{"formula": "Ac2O2Te", "sg": "I4/mmm, #139", "case": "(105) facet", "xc": "r2SCAN+rVV10", "surface energy [J/m²]": 0.91}